Simulation summary

DFT-LDA predicts that PdO2F2 (P-1) has a calculated direct band gap of 0.914 eV.
HSE06@PBE predicts that calcium nitride chloride (R-3m) (shear strain of +4.5% between the [1-100] and [11-20] directions) has a calculated direct band gap of 3.604 eV.
r²SCAN predicts that MgZn4S3Se2 (R3m) has a volume per atom of 21 Å³/atom.
r²SCAN gives Li2HgSiSe4 (I-42m) a directionally averaged hole effective mass (harmonic mean) of 1.315 m0, a G_VRH of 16.38 GPa, an isotropic Young's modulus in the Voigt–Reuss–Hill (VRH) scheme of 42.97 GPa, a c11 of 57.22 GPa and a c12 of 36.77 GPa.